Calculated properties

bare (110)-oriented tungsten surface, surface W atom (bonded to 10 W, and to Cl and Ti of the adsorbate; 0.1 Å above the adsorbate-free surface's top heavy atom; one of 3 alike) beside the adsorbed product of the step TiCl4 → TiCl3* + Cl*, adsorbed at a surface density of 0.88 × 10¹⁴ per cm² / RPBE ΔSCF on r2SCAN+rVV10 geometries (remark: its lab check passed, but had no case like this; the product may have lower forms) / W 4f7/2 core-level binding energy relative to EF (calibrated against one experimental peak): 31.30 eV / W 4f7/2 chemical shift referenced to the substrate's own W 4f7/2 line: -0.09 eV